DFT results

- OsBa3ON4 [P63mc, no. 186]: DFT-r2SCAN theoretical band gap Eg 2.67 eV
- FeCa2SbO6 [P21/m, no. 11]: r2SCAN+U E_f -2.45 eV/atom
- GaIrCo [P4/mmm, no. 123]: DFT-PBEsol mean atomic volume 12.6 Å³ per atom
- Ba3ZrSb2As3 [P63/mcm]: DFT-r2SCAN ρ_calc 5.54 g/cc, decomposition energy (negative if stable) 142 meV/atom, cohesive energy 3.89 eV/atom, D(EF) 0.98 per eV per atom
- Sb2O3 [P42/nmc, no. 137]: DFT-HSE06 theoretical Eg^dir 2.92 eV [expt.: Sb2O3 (orthorhombic, Pccn): optical gap = 3.3 eV]
- spinel Sc2ZnSe4: r2SCAN with spin-orbit coupling valence-band-edge valley splitting calculated with r²SCAN 0.000 meV
- RbBiMgPdO6 [P6322]: r2SCAN+rVV10 total magnetic moment per atom 0.00 μB/atom
- InZnPS [I212121, no. 24]: DFT-r2SCAN electronic dielectric permittivity εel (r2SCAN meta-GGA) 7.54